DFT results

clean NiSi(010) slab (Miller indices referred to the Pnma cell with b shortest), surface Ni atom (bonded to 4 Si, and to S of the adsorbate; 0.2 Å above the adsorbate-free surface's top heavy atom; one of 2 alike) beside intact adsorbed H2S, adsorbed at an areal density of 0.89/nm² / PBEsol ΔSCF on r2SCAN+rVV10 geometries (remark: its lab check passed, but had no case like this; the thin slab distorts; the surface is metastable, as it has a lower form; at best metastable, as a reacted form is lower; a bond of the surface opens) / core-level Ni 2p3/2 binding-energy shift (relative to the substrate's own line) -0.73 eV